- ZrGe (Fm-3m), (001) surface, 21.6 Å film: r²SCAN work function Φ 4.31 eV
- chalcopyrite CdSnAs2, (110) slab, 4.3 Å slab: r²SCAN ionization potential (IP) 5.49 eV
- GeSi11 (Cm), neutral Si vacancy defect (site 9 of 11), 36-site supercell, μ_Ge at the Ge-rich limit: r²SCAN (remark: doubtful) E_form 3.41 eV
- BiSbSeTe2 (P1), neutral Sb-on-Bi antisite (next to 4 Se and 2 Te), 30-atom cell, from the pure elements: r²SCAN (remark: doubtful: it includes the strain energy of another functional's geometry) E_form 0.39 eV
- ordered Sn0.5Si0.5O2 (Pmn21), (100) slab, 7.4 Å slab: HSE06@PBE calculated band gap 2.24 eV
- half-Heusler HfNiSn (F-43m), (110) slab, 6.5 Å slab: PW91 (remark: doubtful: it includes the strain energy of another functional's geometry) specific surface energy 2.03 J/m2
- LiZn3 (P63/mmc), Ag substituting for Zn, 16.7% Ag: PBEsol density of states N(E) averaged over approximately E_F ± 0.4 eV 0.267 states/eV per atom
- yttrium scandium aluminum nitride YScAl4N6 (Pm): PET-MAD-S 1.6 (machine-learned potential) shear modulus (VRH average) 96.08 GPa, VRH Young's modulus 234.5 GPa, Γ-point frequency of the computational cell's topmost phonon branch 806.8 1/cm, ΔE_mix vs. P2/m YSc5N6 and P2/m YAl5N6 78.76 meV per atom, Poisson's ratio from the Hill-averaged bulk and shear moduli 0.220, longitudinal acoustic velocity (polycrystalline average) 7.897 km/s